Simulation summary

Compound  Space group  System  Functional  Remark  Result  expt.
bismuth telluride/gallium(II) sulfide vdW heterojunction  -  -  HSE06 with r2SCAN's spin-orbit shift  -  theoretical lower sheet's gap 3.30 eV  -
I4/mcm Fe2B(101) on P-3m1 La2O2Se(01-11)  -  -  r2SCAN+rVV10  -  shortest distance across 1.91 Å; interface dipole 1.12 eV  -
lanthanum monotelluride (100) [Fm-3m] grown on tantalum (100) [Im-3m]  -  -  r2SCAN+rVV10  -  work of separation 2.03 J/m²; shortest distance across 3.04 Å; contact potential -1.15 eV  -
WC-type VN  P-6m2  -  r2SCAN meta-GGA  -  theoretical band gap 0.00 eV  VN (NaCl type, Fm-3m): band gap = 0 eV (a metal, no gap)
tetracalcium trialuminate (100) [I-43m] grown on copper aluminum ditelluride (001) [I-42d]  -  -  r2SCAN+rVV10  -  work of separation 0.735 J/m²; shortest distance across 1.72 Å; interface dipole 0.387 eV  -
R-3m PtCoO2(0001) on Fm-3m CaS(100)  -  -  r2SCAN+rVV10 with HSE06 band edges  this method failed a lab check: a barrier's change between two metals on one substrate  electron barrier 0.787 eV; hole barrier 2.61 eV  -
tantalum ditelluride (20-1) [C2/m] grown on Sr4As2O (001) [I4/mmm]  -  -  r2SCAN+rVV10  this method failed a lab check: work of separation  work of separation 0.600 J/m²  -
Sr3SiO (100) [Pnma] grown on gallium fluoride (10-14) [R-3c]  -  -  r2SCAN+rVV10  -  work of separation 2.61 J/m²; shortest distance across 2.26 Å; interface dipole -3.82 eV  -
Ta(110) on Ti-ended CaTiO3(010) (orthorhombic perovskite structure)  -  -  r2SCAN+rVV10 with HSE06 band edges  -  electron barrier 0.280 eV  -
Y3Ge5 (001) [Fdd2] grown on InGaAs2 (112) [P-4m2] [zincblende (110)]  -  -  r2SCAN+rVV10  this method failed a lab check: work of separation  work of separation 0.943 J/m²  -
dinickel silicide–Ga2AsP (110) interface  -  -  r2SCAN with HSE06 band edges  this method failed a lab check: a barrier's change between two contacts on one III–V crystal; this method failed a lab check: a barrier's change between two nitrides or other such compounds on Si or Ge  electron barrier 0.982 eV; hole barrier 0.825 eV  -
iridium monosilicide–InAlAs2 (001) interface  -  -  r2SCAN meta-GGA  -  interface energy 1.31 J/m²  -
argon (111) [Fm-3m] grown on hafnium oxide (101) [P4_2/nmc]  -  -  r2SCAN+rVV10  -  work of separation 0.216 J/m²; shortest distance across 3.48 Å; interface dipole -0.360 eV  -
Sm2O2Te (101) [I4/mmm] grown on terbium phosphate (100) [I4_1/amd]  -  -  r2SCAN+rVV10  -  work of separation 0.762 J/m²; shortest distance across 2.21 Å; interface dipole -1.33 eV  -
NaInSe2 (10-14) [R-3m] on top of zinc orthostannate (010) [Imma] [spinel (110)]  -  -  r2SCAN+rVV10 with HSE06 band edges  -  valence offset (film less substrate) 0.867 eV; conduction offset (film less substrate) -0.167 eV  -
rubidium bromide (100) [Fm-3m] grown on Ba2HfS4 (001) [I4/mmm]  -  -  r2SCAN+rVV10  -  work of separation 0.555 J/m²; shortest distance across 3.17 Å; interface dipole -0.808 eV  -
silica (001) [P4_12_12] on top of boron (01-12) [R-3m], coincidence cell 2  -  -  r2SCAN+rVV10 with HSE06 band edges  -  valence offset (film less substrate) -3.56 eV; conduction offset (film less substrate) 1.95 eV  -
Er2OsAl3  P6_3/mmc  species: Al, start: crystal  r2SCAN meta-GGA  -  energy given off on taking up solid Al 0.48 eV per Al atom; mass that the first step takes up as Al 11.1 %  -
Fm-3m ScSb(100) on P42/mnm SnO2(110)  -  -  r2SCAN+rVV10  this method failed a lab check: work of separation  work of separation 1.20 J/m²  -
1L WSi2N4 in contact with tantalum (110)  -  -  r2SCAN+rVV10  -  unrelaxed work of separation 0.360 J/m²; spacing 3.66 Å; work function of the contact 4.95 eV; change of vacuum level on adding the sheet -0.835 eV  -
dinickel silicide (100) [Pnma] grown on TmMg (110) [Pm-3m]  -  -  r2SCAN+rVV10  -  work of separation 3.78 J/m²; shortest distance across 2.46 Å; contact potential 0.695 eV  -
Fm-3m Cu(100) on Fm-3m BaS(100)  -  -  r2SCAN+rVV10  -  shortest distance across 2.44 Å; interface dipole 2.25 eV  -
1L antimonene in contact with lead (111)  -  -  r2SCAN+rVV10 with HSE06 band edges  this method failed a lab check: a barrier's change between two contacts, against spectra  electron barrier 0.660 eV; hole barrier 0.809 eV  -
SrBi2O4 (100) [C2/m] grown on yttrium orthoaluminate (001) [Pnma]  -  -  r2SCAN+rVV10  -  work of separation 0.604 J/m²; shortest distance across 1.87 Å; interface dipole -1.70 eV  -